Compound; Symmetry; Case; Theory; Cell parameter along the c axis [Å]; Theoretical density [g/cm3]; Mean nearest-neighbour (NN) spacing [Å]; Shortest center-to-vertex distance in the Pt coordination polyhedron [Å]; Longest Pt–neighbour distance in the first coordination sphere [Å]; Average transverse strain [%]
Ta7Pt6; R-3m, #166; [11-20] axis strained uniaxially by -1%; r2SCAN meta-GGA; 27.76; 18.70; 2.672; 2.550; 3.178; 0.247